At the HSE06 on r2SCAN+rVV10 geometries level, layered hexagonal (held flat) Al0.67Sc0.33N with C on 4.17% of the anion sites and O on 4.17% of the anion sites (stress-free, one quasi-random Al32Sc16C2N44O2 cell) (remark: not checked against measurements) shows a valence band edge relative to the wurtzite VBM, with levels aligned at the anions of 0.92 eV and a CBM offset from the wurtzite phase with alignment at the anions of -0.41 eV.

At the HSE06 on r2SCAN+rVV10 geometries level, layered hexagonal (held flat) AlN with Mg on 12.5% of the cation sites and Hf on 12.5% of the cation sites, with the dopants filling adjacent basal planes in turn (stress-free, Al36Mg6Hf6N48 cell) (remark: not checked against measurements) shows a valence band edge relative to the wurtzite VBM, with levels aligned at the anions of 0.22 eV and a CBM offset from the wurtzite phase with alignment at the anions of 0.73 eV.